Simulation summary

Crystal  Symmetry  Case  Functional  Remark  Result  measured
InGaSSe  -  sheet, -1% biaxial strain in its plane  DFT-PBE  -  ionization energy 5.89 eV  -
CdMg4S4Te  R3m  -  PET-OMat-S (machine-learned potential)  -  VRH shear modulus G 16.14 GPa; Young's modulus (Voigt–Reuss–Hill average) 43.52 GPa; elastic stiffness constant C11 68.69 GPa; elastic stiffness constant C12 36.50 GPa; elastic stiffness constant C13 34.95 GPa; elastic stiffness constant C33 79.89 GPa  -
TiInP2  P4/mmm  -  DFT-r2SCAN  -  atomic volume 18.5 Å3/atom  -
Pt3NiGe2Si2  Pm  -1.5% biaxial strain in the (001) plane  DFT-PBEsol  -  DOS within ~0.2 eV of EF 0.297 states/eV per atom; strain-induced change in total energy 5.456 meV atom⁻¹; average of the two in-plane principal stresses (tension taken as positive) -3.846 GPa  -
CdSnO2  P4mm  -  PBE+D3(BJ)  -  electron band mass 0.37 mₑ  -
Hf2CS MAX phase  -  -  optB88-vdW  -  DOS within ~0.2 eV of EF 0.168 states/eV per atom  -
MnFePt2  Pmmm  -  DFT-r2SCAN  not the ground state  total magnetic moment per atom 2.02 μB/atom  -
Zr2MoN3  P-3m1  -2.4% uniaxial strain along [0001]  DFT-PBE  -  DOS within ~0.2 eV of EF 0.530 states/eV per atom  -
Pt2AlO4  Fd-3m  -  MACE-MPA-0 (machine-learned potential)  -  minimum optical phonon frequency ω_min at the Γ point (imaginary modes negative) -312.0 cm^-1  -
GaN  Fm-3m  on the lattice of ScN  DFT-PBE  -  VRH shear modulus G 57.33 GPa; Young's modulus (Voigt–Reuss–Hill average) 137.7 GPa; elastic stiffness constant C11 89.31 GPa; elastic stiffness constant C12 70.45 GPa; elastic stiffness constant C44 148.9 GPa; νH 0.201  unstrained GaN (P63mc): Young's modulus = 294 GPa, Poisson's ratio = 0.18 (single crystal, 298 K); unstrained GaN (wurtzite, P63mc): shear modulus = 121 GPa (single crystal, indentation)
PbHgI4  P3m1  -  PET-OMat-S+D3(BJ) (machine-learned potential)  -  atomic volume 38.7 Å3/atom  -
hcp Na  -  -  DFT (LDA)  -  DOS within ~0.2 eV of EF 0.438 states/eV per atom; mean magnitude of the group velocity on the Fermi surface 10.94 10⁵ m/s  -
LaScO3  C2/m  -  MACE-MPA-0 (machine-learned potential)  -  minimum optical phonon frequency ω_min at the Γ point (imaginary modes negative) -148.2 cm^-1  -
HfGeSi4N8  Pm  +2.25% uniaxial strain along [010]  MACE-MPA-0 (machine-learned potential)  -  atomic volume 12.0 Å3/atom  -
PtSeS  P3m1  +3% biaxial strain in the (0001) plane  DFT (LDA)  -  DOS within ~0.2 eV of EF 0.220 states/eV per atom  -
YHfN2  P4/mmm  -  DFT-PBEsol  -  DOS within ~0.2 eV of EF 0.206 states/eV per atom; mean magnitude of the group velocity on the Fermi surface 9.375 10⁵ m/s  -